Within r2SCAN+U, LiV<sub>4</sub>O<sub>8</sub> [No. 1] is found to have a volume of 9.4 Å³/atom.

Within r²SCAN, Ti<sub>3</sub>Re<sub>3</sub>GeSi<sub>2</sub> [No. 189] is found to have a volume of 14.6 Å³/atom.